{"formula": "C2H2AgN7O4", "sg": "P212121", "xc": "r²SCAN+rVV10", "geometric thickness of one layer (without vdW radii) [Å]": 7.12, "repeat distance per layer in the bulk [Å]": 7.46, "distance of closest approach between atoms of different layers [Å]": 2.26}
{"formula": "Hf2Hg", "sg": "I4/mmm", "case": "(101) surface, ending in half a plane of Hg over Hf", "xc": "r2SCAN", "azimuthally averaged tensile surface stress [N/m]": 2.3}
{"formula": "PbAl2O4", "sg": "Ama2", "case": "(100) surface, ending in half a plane of PbO over AlO", "xc": "r2SCAN", "Δz of surface Pb (positive away from the slab center) [Å]": -0.19, "Δz of surface O (positive away from the slab center) [Å]": 0.01}
{"formula": "Ta0.5Sc0.5B2", "sg": "P6/mmm", "case": "random solid solution", "xc": "r2SCAN", "mixing energy per atom (ΔE_mix) [meV/atom]": -148.9, "symmetric Margules parameter W [eV per shared site]": -1.787, "D_calc [g/cm³]": 7.94, "V/V_Vegard − 1 [%]": -2.1}
{"formula": "Cu2InGaSe4 (101) surface", "sg": "I-4", "case": "Cu-terminated, with Se and Cu beneath, from the bulk band edges", "xc": "HSE06", "electron affinity χ [eV]": 4.55}
{"formula": "ZrTi3Se8", "sg": "R-3m", "xc": "r²SCAN+rVV10", "monolayer strain on release from the crystal [%]": 0.0, "repeat distance per layer in the bulk [Å]": 6.29, "distance of closest approach between atoms of different layers [Å]": 3.78}
{"formula": "marcasite iron ditelluride (010) surface", "case": "Te-terminated, with Fe beneath", "xc": "r2SCAN", "calculated band gap at the surface [eV]": 0.00}
{"formula": "La2OSeF2", "sg": "R-3m", "case": "point defect Va_Se^0, Se-rich growth conditions", "xc": "r2SCAN", "E_f [eV]": 5.01}